bare a-HfO<sub>2</sub>, reaction Mo(PhEt)2 → Mo(PhEt)* + PhEt (Mo(PhEt)2 = bis(ethylbenzene)molybdenum), A = 1.19 nm² per cell by optB88-vdW//r²SCAN+rVV10 (remark: r2SCAN+rVV10 missed its lab check on barriers; a higher saddle may lie on the way; a lower path may exist; an unconfirmed saddle; one patch of a glass that a learned potential made) → transition-state energy (relative to the separated reactants) 0.06 eV